DFT (PBEsol) run on rhombohedral Fe₂Ni₂AsP in R-3m, (11-20) surface, d_slab = 3.7 Å finished: mean NN distance = 2.213 Å, distance between the top and bottom atomic planes of the slab = 2.187 Å, minimum distance between any two atoms = 2.169 Å
DFT (PBE) run on WC-type NbN in P-6m2, (11-20) surface, d_slab = 8.9 Å finished: mean NN distance = 2.159 Å, distance between the top and bottom atomic planes of the slab = 7.213 Å, minimum distance between any two atoms = 2.057 Å
DFT (PBEsol) run on monoclinic In₃AuSn in Cm, (010) surface, d_slab = 3.5 Å finished: mean NN distance = 2.894 Å, distance between the top and bottom atomic planes of the slab = 3.659 Å, minimum distance between any two atoms = 2.818 Å
DFT (PBEsol) run on orthorhombic PdPtGeSi in Pmn2₁, (100) surface, d_slab = 7.1 Å finished: mean NN distance = 2.400 Å, distance between the top and bottom atomic planes of the slab = 5.507 Å, minimum distance between any two atoms = 2.328 Å